DFT results

Formula; Symmetry; System; Method; Result
K2NaMnCl6; I4/m, No. 87; neutral V_Cl defect (2-fold site), calculated in a cell of 30 atoms; PBEsol+DMFT; "largest paramagnetic-state d-shell local moment at long times 4.802 Bohr magnetons; instantaneous d-shell moment (maximum over sites) 4.821 Bohr magnetons"
Y3NiIn5; P-62m, No. 189; -; PBEsol+DMFT; "largest paramagnetic-state d-shell local moment at long times 0.044 Bohr magnetons; instantaneous d-shell moment (maximum over sites) 1.005 Bohr magnetons; quasiparticle mass enhancement 1.036"